| formula | space group | theory | result | measured |
|---|---|---|---|---|
| RbBa2Ta3O10 | P4/mmm | r2SCAN meta-GGA | density 7.17 g/cm³; energy above competing phases 3 meV/atom; cohesive energy 6.73 eV/atom | - |
| delafossite AgN₂Ta | - | r2SCAN meta-GGA | density 9.79 g/cm³; energy above competing phases 232 meV/atom; cohesive energy 5.72 eV/atom | - |
| triclinic IK₂O₇V | P1̄, #2 | r²SCAN+U | density 3.44 g/cm³ | - |
| MnSiF6 | P-31c | r²SCAN+U | density 3.60 g/cm³ | - |
| orthorhombic Fe₂LaO₆Pr | Pmc2₁, #26 | r²SCAN+U | density 6.66 g/cm³; energy above competing phases 0 meV/atom | - |
| Tl4Cu2Fe4O9 | C2 | r2SCAN meta-GGA | density 6.93 g/cm³; cohesive energy 4.37 eV/atom | - |
| monoclinic AgAuS | P2₁/m, #11 | r²SCAN+D4 | density 8.43 g/cm³; energy above competing phases 41 meV/atom | AgAuS (petrovskaite): density = 9.44 g/cm³ (X-ray density) |
| As | Cmce | r²SCAN+rVV10 | density 5.28 g/cm³; energy above competing phases -2 meV/atom; cohesive energy 3.06 eV/atom; states at Fermi level 0.01 per eV per atom | density = 5.577 g/cm³ (arsenolamprite, X-ray density); As (R-3m): cohesive energy = 302 kJ/mol (atomisation energy) |
| orthorhombic MgS₃Zn₂ | Imm2, #44 | r2SCAN meta-GGA | density 3.38 g/cm³; energy above competing phases 21 meV/atom; cohesive energy 3.45 eV/atom | - |
| Cd2P2Se6 | R-3 | r2SCAN meta-GGA | density 4.81 g/cm³; energy above competing phases -72 meV/atom; cohesive energy 2.83 eV/atom | density = 5.12 g/cm³ (rhombohedral, experimental density) |
| cubic Cl₇Cs₂Ru | Fm3̄m, #225 | r²SCAN+rVV10 | density 3.37 g/cm³; cohesive energy 3.10 eV/atom; states at Fermi level 0.347 per eV per atom | - |
| Ca2Pt2Ge | Immm | GGA-PBE | density 8.38 g/cm³; cohesive energy 4.64 eV/atom; states at Fermi level 0.48 per eV per atom | - |
| hexagonal Ba₂Ge₃Ni | P6/mmm, #191 | r2SCAN meta-GGA | density 5.82 g/cm³; energy above competing phases 32 meV/atom; cohesive energy 3.98 eV/atom; states at Fermi level 0.47 per eV per atom | - |
| tetragonal GeS₂ | P4₂/nmc, #137 | r²SCAN+D4 | density 3.39 g/cm³; energy above competing phases 29 meV/atom | GeS2 (phase not stated): density = 2.942 g/cm³ |
| hexagonal B₂GdRh₃ | P6/mmm, #191 | GGA-PBE | density 10.10 g/cm³; energy above competing phases -3 meV/atom; cohesive energy 6.26 eV/atom; states at Fermi level 0.49 per eV per atom | - |
| Ba4NBr4F | I222 | r2SCAN meta-GGA | density 4.59 g/cm³; energy above competing phases 1 meV/atom; cohesive energy 4.30 eV/atom | - |
| rhombohedral Cd₃InKO₅ | R3m, #160 | r2SCAN meta-GGA | density 6.81 g/cm³; energy above competing phases 70 meV/atom; cohesive energy 3.48 eV/atom | - |
| triclinic B₁₁O₁₀S₇Si₂ | P1̄, #2 | r²SCAN+rVV10 | density 2.36 g/cm³; energy above competing phases 39 meV/atom; cohesive energy 5.96 eV/atom | - |
| rhombohedral Bi₂F₄S | R3̄m, #166 | r²SCAN+rVV10 | density 8.39 g/cm³; energy above competing phases 61 meV/atom; cohesive energy 3.76 eV/atom | - |
| tetragonal CdHfSe₄Tl₂ | I4̄2m, #121 | GGA-PBEsol | density 7.81 g/cm³ | - |
| tetragonal AuSb₂Y | P4/nmm, #129 | r2SCAN meta-GGA | density 9.06 g/cm³; energy above competing phases 64 meV/atom; cohesive energy 3.87 eV/atom; states at Fermi level 0.30 per eV per atom | - |
| monoclinic Bi₂BrCl | C2/m, #12 | r²SCAN+rVV10 | density 6.78 g/cm³; energy above competing phases 105 meV/atom; cohesive energy 2.54 eV/atom; states at Fermi level 0.09 per eV per atom | - |
| orthorhombic HO₂Rh | Pnnm, #58 | r2SCAN meta-GGA | density 6.91 g/cm³; cohesive energy 4.38 eV/atom | - |
| orthorhombic CrCs₂Se₂ | Ibam, #72 | GGA-PBE | density 4.26 g/cm³; energy above competing phases 65 meV/atom; cohesive energy 2.98 eV/atom | - |